First-principles data

formula & symmetry & system & theory & remark & total magnetic moment per atom [μB per atom] \\
\hline
Co$_2$Cu$_5$Ni$_5$ & #12 & +1.5% isotropic strain within the (001) plane & HSE06 & - & 0.7 \\
TiVPd$_{10}$ & #12 & - & r²SCAN & - & 0.1 \\
Fe6PtNi & Fm-3m & +2.25% biaxial strain in the (110) plane & BEEF-vdW & - & 2.1 \\
γ′-TiCo$_3$ & - & +2.4% uniaxial strain parallel to [111] & PBEsol+SOC & - & 0.7 \\
Sr3Fe2O4Cl2 & I4/mmm & - & LDA & - & 0.6 \\
paramontroseite VO$_2$ & - & +2% uniaxial strain parallel to [001] & HSE06 & - & 0.3 \\
MnFeCoPt & #119 & same cell size and shape as MnFeCoNi & LDA & - & 0.4 \\
Cr3Si-type V$_3$Ni & - & same cell size and shape as V$_3$Ir & LDA (VWN) & doubtful & 0.0 \\
K2VI5Br & I4mm & - & GGA-PBEsol & - & 0.1 \\
Rb$_2$CuNiCl$_6$ & #164 & - & mBEEF & - & 0.3 \\
Sc$_4$IrCoAu$_2$ & #166 & - & vdW-DF2 & - & 0.1 \\
Sc$_2$Ru$_3$Co & #166 & +2% uniaxial strain parallel to [0001] & GGA-PBEsol & - & 0.1 \\
FeNb$_2$TeS$_5$ & #8 & - & HISS & - & 0.2 \\
Rb$_2$MoOCl$_5$ & #107 & +1% isotropic strain within the (110) plane & r²SCAN & - & 0.1 \\
NaLiCuF$_6$ & #163 & - & r²SCAN & - & 0.1 \\
Fe$_6$Pt$_5$Ni & #71 & - & r²SCAN & - & 1.8 \\
Fe$_3$SnSe$_2$ & #194 & same cell size and shape as Fe$_3$SnTe$_2$ & rVV10 & - & 1.1 \\
CrMnPt$_4$Al$_2$ & #123 & - & HSE06 & not the ground state & 1.1 \\
FeS$_6$F$_2$ & #2 & magnetic ordering: ferromagnetic & LDA+U & - & 0.4 \\
Mn$_3$Sn$_2$ & #62 & -2.25% isotropic strain within the (001) plane & HSE12 & - & 2.5 \\
Ni$_3$Ag$_2$PtCu$_9$ & #8 & - & HSE06 & - & 0.2 \\
NiVO3 & R-3 & - & GGA-PBEsol & - & 0.2 \\
VAlO$_3$ & #194 & udud magnetic order & LDA & - & 0.0 \\
Co$_3$NiAl$_4$ & #229 & same cell size and shape as Co$_3$PtAl$_4$ & r²SCAN & - & 0.2 \\
Zr$_3$VO & #63 & AFM stacking of FM (001) layers & GGA-PBEsol & - & 0.0 \\
CrRh4 & I4/m & -2% biaxial strain in the (001) plane & MS-B86bl & - & 0.4 \\
PuRh$_2$Si$_2$ & #139 & +3% (100) biaxial strain, out-of-plane dimension fixed & rVV10 & not the ground state & 1.1 \\
FeSn2 & I4/mcm & - & WC & - & 0.5 \\
HfV$_3$O$_8$ & #12 & - & HSE03 & - & 0.2 \\
Rb$_2$CuCrCl$_6$ & #164 & parallel spin alignment & HSE06 & - & 0.3 \\
Ce2CN2O2 & P-3m1 & on the lattice of Sm2CN2O2 & OFR2 & - & 0.3 \\
FeMnPt$_4$Ni$_4$ & #99 & - & r²SCAN+rVV10 & not the ground state & 1.2 \\